{"compound": "CsKCu2C4", "space_group": "P4/mmm", "system": "under biaxial strain of +1% in the (001) plane", "method": "PET-OMat-S (machine-learned potential)", "volume per atom [Å³/atom]": 27}
{"compound": "nitrous oxide (N2O)", "space_group": "Pnma", "system": "[001], [100] shear strain component = +3.38%", "method": "mTASK", "remark": "doubtful", "orientationally averaged effective hole mass (harmonic average) [mₑ]": 4.170}
{"compound": "carbon dioxide (CO2)", "space_group": "P4_2/mnm", "system": "pressure: 6 GPa", "method": "HSE06+D3", "conduction-band effective mass [mₑ]": 0.78}
{"compound": "thortveitite-type scandium pyrogermanate", "system": "pressure: 6 GPa", "method": "r2SCAN50", "computed smallest direct gap [eV]": 10.05, "median optical transition energy [eV]": 14.90}